{"formula": "pristine rutile GeO₂(110)", "case": "etch step *Ge + *OH + HCl(g) → *Ge-Cl + H2O(g) (HCl turning OH into H2O; once the site has reacted with 1 HCl), 1.07 nm² surface cell", "xc": "HSE06-D3(BJ)//r2SCAN+rVV10", "remark": "not checked against measurements; a better way to the gas may need less; sensitive to the slab's thickness", "E_des of the gaseous product [eV]": 2.07}
{"formula": "mono-F-terminated Si(110), one F per top-layer Si", "case": "etch step (*Si)SiF3 + Br(g) → *Si• + SiBrF3(g) (Br• breaking the last Si-Si back bond; once the site has reacted with 2 F2), 1.25 nm² surface cell", "xc": "RPBE//r2SCAN+rVV10", "remark": "not checked against measurements", "E_des(product) [eV]": -0.55}
{"formula": "α-cristobalite SiO₂(101) with 4.9 single Si-OH groups per nm²", "case": "reaction O-Sb(OEt)2* + Te(SiMe3)2 → O-Sb(OEt)(Te(SiMe3))* + SiMe3(OEt) (ligand swap with a co-reactant; following O-H* + Sb(OEt)3 → O-Sb(OEt)2* + EtOH; the grafted Sb is bonded to one O of the surface), 1.63 nm² surface cell", "xc": "HSE06-D3(BJ)//r2SCAN+rVV10", "remark": "not checked against measurements; includes a rearrangement after desorption", "energy required to desorb the gaseous product [eV]": -0.12}
{"formula": "hydroxylated m-HfO₂(1̄11), OH_t = 2.3 nm⁻² and OH_br = 2.3 nm⁻² (t = terminal, br = bridging)", "case": "reaction O-H* + VO(OiPr)3 → O-VO(OiPr)2* + iPrOH (first ligand exchange), 1.31 nm² surface cell", "xc": "r2SCAN+rVV10", "remark": "not checked against measurements; includes a rearrangement after desorption", "energy required to desorb the gaseous product [eV]": -0.20}
{"formula": "AlN(101̄0) with all outermost Al and N atoms singly capped by F and H respectively", "case": "etch step *Al + *NH2 + HCl(g) → *Al-Cl + NH3(g) (HCl turning NH2 into NH3; once the site has reacted with 1 HCl), 0.93 nm² surface cell", "xc": "HSE06-D3(BJ)//r2SCAN+rVV10", "remark": "not checked against measurements; includes a rearrangement after desorption; includes the relief of any strain from the step before", "E_des of the gaseous product [eV]": -0.20}
{"formula": "(0001) surface of β-Si₃N₄ covered by 6.0 NH₂ and 6.0 NH per nm²", "case": "reaction N-H* + Sb(NMe2)3 → N-Sb(NMe2)2* + HNMe2 (first ligand exchange), 1.50 nm² surface cell", "xc": "r2SCAN+rVV10", "remark": "not checked against measurements; includes a rearrangement after desorption", "energy required to desorb the gaseous product [eV]": -0.36}
{"formula": "otherwise bare InN(101̄0)", "case": "reaction Al(CH3)2* + H* → AlCH3* + CH4(g) (elimination from an adsorbed fragment; the group's CH3 leaves with the other site's H) at two bonded surface atoms (In-H and N-Al(CH3)2), 1.61 nm² surface cell", "xc": "rev-vdW-DF2//r2SCAN+rVV10", "remark": "not checked against measurements; the surface rearranged as it relaxed", "energy required to desorb the gaseous product [eV]": 0.16}
{"formula": "GaN(0001), with three Cl for every four top Ga atoms", "case": "etch step *GaCl + *N + HF(g) + HF(g) → *GaCl-F + *N-H + HF(g), where F is shared with Ga and Ga (HF splitting its H-F bond over GaCl and N, with a second HF as the proton's relay), at a site where one N atom starts bonded to Ga at 1.93, Ga at 1.94, Ga at 1.95, Ga at 1.98 Å, 1.05 nm² cell", "xc": "r2SCAN+rVV10", "remark": "not checked against measurements; a better way to the gas may need less; other bonds change too; the polar slab has an unscreened field; the product isn't quite the equation's", "E_des(product) [eV]": 0.21}
{"formula": "NiAl(110) at a terrace Br density of 4.3 per nm²", "case": "etch step *NiBr + *Br → NiBr2(g) (the Ni is an adatom, and takes Br from the terrace), 0.92 nm² surface cell", "xc": "rev-vdW-DF2//r2SCAN+rVV10", "remark": "not checked against measurements; a structure isn't fully relaxed; the open-shell product is less sure", "E_des(product) [eV]": 3.06}
{"formula": "bixbyite-structured Y₂O₃ (111) surface without adsorbates", "case": "etch step *OH + *OH → *O + H2O(g) (H2O forming from OH and a neighbouring OH; once the site has reacted with 2 HCl), 1.94 nm² surface cell", "xc": "r2SCAN+rVV10", "remark": "not checked against measurements; a better way to the gas may need less", "E_des of the gaseous product [eV]": 1.39}
{"formula": "(110) surface of germanium with every outermost atom terminated by a single hydrogen atom", "case": "etch step (*Ge)(*GeH)2GeH + Br(g) → (*Ge)(*GeH)2Ge• + HBr(g) (Br• taking H), 1.36 nm² surface cell", "xc": "rev-vdW-DF2//r2SCAN+rVV10", "remark": "not checked against measurements; other bonds change too", "E_des of the gaseous product [eV]": 0.30}
{"formula": "(110) surface of niobium carrying 7.3 F per nm² on the terrace", "case": "etch step *NbOF + *F → NbOF2(g) (the Nb is an adatom, and takes F from the terrace), 1.23 nm² surface cell", "xc": "RPBE//r2SCAN+rVV10", "remark": "not checked against measurements; the open-shell product is less sure", "E_des(product) [eV]": 2.70}
{"formula": "a-Al₂O₃ with 7.2 OH/nm²", "case": "etch step *Al + *OH + HF(g) → *Al-F + H2O(g) (HF turning OH into H2O), 1.11 nm² surface cell", "xc": "ωB97M-V//r2SCAN+rVV10", "remark": "not checked against measurements; a better way to the gas may need less; one patch of a glass that a learned potential made; other bonds change too; the surface is metastable, as it has a lower form", "E_des(product) [eV]": 0.78}
{"formula": "a-Si₂N₂O with coverages of 1.7 nm⁻² for NH₂, 3.4 nm⁻² for OH and 3.4 nm⁻² for NH", "case": "etch step (*N)(*O)2Si(NH2) + HF(g) + NH3(g) → (*N)(*O)SiF(NH2) + *OH + NH3(g) (HF breaking the Si-O back bond, with NH3 as the proton's relay), Si site with initial bond lengths Si-O 1.63, 1.64 Å and Si-N 1.71, 1.72 Å, breaking the 1.63 Å bond, 1.18 nm² cell", "xc": "RPBE//r2SCAN+rVV10", "remark": "not checked against measurements; a better way to the gas may need less; its edge-sharing tetrahedra may be unusually reactive; one patch of a glass that a learned potential made; one site of one small amorphous model; the surface is metastable, as it has a lower form", "E_des of the gaseous product [eV]": 0.40}
{"formula": "diamond(111) with every top-layer C capped by a single H", "case": "etch step (*C)3CH + O(g) → (*C)3C• + OH(g) (O• taking H), 0.88 nm² surface cell", "xc": "HSE06-D3(BJ)//r2SCAN+rVV10 with a CCSD(T) cluster correction", "remark": "not checked against measurements; other bonds change too", "E_des(product) [eV]": 4.43}